Computed values

MgAu5Te (P4/mmm) was studied in DFT-r2SCAN, where its formation energy from the elements equals -0.17 eV per atom. K4(CO3)2·3H2O (C2/c) was studied in r2SCAN+rVV10, where its effective hole mass along a direction tilted 15° from the normal to the a–b plane equals 8.4 m_e, its hole effective mass along [010] equals 12 m_e and its hole effective mass at 15° from the a axis equals 24 m_e. Within DFT-r2SCAN, Li4YOsO6 (C2) is found to have an average volume per atom of 10.3 Å3/atom. Within DFT-r2SCAN, La2PdPt3As4 (P-4m2) is found to have a perceptual lightness L* of 73, an a* of -1, a CIELAB yellow-blue coordinate b* of -1 and a metric chroma C*_ab of 2. Within r2SCAN+rVV10, RbKPaBr6 (P-31c) is found to have an electron DOS effective mass of 24 m_e, an effective density of states for electrons at room temperature of 3e+21 per cm³, an energy separation to the next conduction band of the same spin of 0.00 eV, an energy separation to the opposite-spin conduction band minimum of 0.40 eV, a density of states effective mass of holes of 22 m_e and an effective valence band density of states (300 K) of 2.6e+21 per cm³. Rb3LiCo2Br8 (P-3m1) was studied in r2SCAN+U+rVV10, where its avg. spin mag. moment per Co (own + induced) equals 3 Bohr magnetons. Within r2SCAN+rVV10, C14H10 (P21) is found to have a shear modulus μ of 3.9 GPa, an elastic modulus of 10.5 GPa, a Poisson coefficient of 0.34, a density of 1.31 g/cm^3, a B of 10.7 GPa and a universal anisotropy index A^U of 4.1. Ca3IrC4 (C2/m) was studied in DFT-r2SCAN, where its average volume per atom equals 16.1 Å3/atom. BaFeNpO5 (C2/c) was studied in r2SCAN+U, where its formation energy from the elements equals -2.72 eV per atom. Within r2SCAN+rVV10, La4S2Br3 (P-3m1) is found to have an intraband plasma frequency of 3.09 eV, a v_F,rms of 4.44 ×10⁵ m/s, a ρ_0λ product of 25.7 ×10⁻¹⁶ Ω m², a lowest free-carrier plasma energy of 0.16 eV, a max. plasma freq. of 3.78 eV and a resistivity × MFP along the best axis of 17.2 ×10⁻¹⁶ Ω m². Within DFT-r2SCAN, La8Co3Rh (Cm) is found to have a shear modulus μ of 14.1 GPa, an elastic modulus of 36.8 GPa, a Poisson coefficient of 0.30, a density of 5.80 g/cm^3, a B of 31.0 GPa and a universal anisotropy index A^U of 0.08. Within r2SCAN+rVV10, CsK2TlCl4 (P2/m) is found to have an effective mass of electrons of 0.76 m_e. Within DFT-r2SCAN, HfFePd6 (P4/mmm) is found to have a formation energy from the elements of -0.52 eV per atom. filled skutterudite YFe4P12 was studied in DFT-r2SCAN, where its number of electrons in occupied 4d states per Y atom equals 2.2, its occupied Y 4d band center relative to the Fermi level equals -4.21 eV, its number of electrons in occupied 3d states per Fe atom equals 7.1, its occupied Fe 3d band center relative to the Fermi level equals -1.40 eV, its number of electrons in occupied 3p states per P atom equals 3.4 and its occupied P 3p band center relative to the Fermi level equals -3.95 eV. RbCmTe4 (P4/nbm) was studied in r2SCAN+rVV10 shifted to the HSE06 gap, where its calculated absorption edge offset above E_g equals 0.84 eV, its direct absorption onset at α = 10 μm⁻¹ equals 1.84 eV, its direct absorption coefficient at 589 nm equals 21 per μm and its ideal solar cell efficiency η (thickness L = 0.5 μm, direct absorption) equals 13.3 %. Within DFT-r2SCAN, HfMn (Pm-3m) is found to have an orbital-resolved DOS at E_F for Hf 5d (eV⁻¹ per Hf atom) of 0.98 and an orbital-resolved DOS at E_F for Mn 3d (eV⁻¹ per Mn atom) of 1.63. Ba5In (P4/mmm) was studied in DFT-r2SCAN, where its mean Ba Bader volume equals 57.9 Å3 and its mean In Bader volume equals 55.9 Å3. Within DFT-r2SCAN, Hf2CuAl3 (R-3m) is found to have a number of electrons in occupied 5d states per Hf atom of 3.2, an occupied Hf 5d band center relative to the Fermi level of -1.77 eV, a number of electrons in occupied 3d states per Cu atom of 9.7, an occupied Cu 3d band center relative to the Fermi level of -3.58 eV, a number of electrons in occupied 3p states per Al atom of 2.4 and an occupied Al 3p band center relative to the Fermi level of -3.46 eV. Within DFT-r2SCAN, TiTaMoRu (F-43m) is found to have a B_0 of 232 GPa. Within DFT-r2SCAN, Ca6AsN2Br3 (C2/m) is found to have an effective mass of electrons of 0.66 m_e. Within r2SCAN+U, Ba2NiUO6 (Fm-3m) is found to have a mean Bader effective charge Q_B of Ba of 1.60 e, a mean Bader effective charge Q_B of Ni of 1.36 e, a mean Bader effective charge Q_B of U of 2.89 e and a mean Bader effective charge Q_B of O of -1.24 e. Within DFT-r2SCAN, Pd2RuO6 (P42/mnm) is found to have an average volume per atom of 10.7 Å3/atom. YAgAu4Al2 (R-3m) was studied in DFT-r2SCAN, where its number of electrons in occupied 3p states per Al atom equals 2.5 and its occupied Al 3p band center relative to the Fermi level equals -3.83 eV. Within DFT-r2SCAN, LaMoO4Cl (C2/m) is found to have a mean Bader effective charge Q_B of La of 2.27 e, a mean Bader effective charge Q_B of Mo of 2.75 e, a mean Bader effective charge Q_B of O of -1.07 e and a mean Bader effective charge Q_B of Cl of -0.74 e.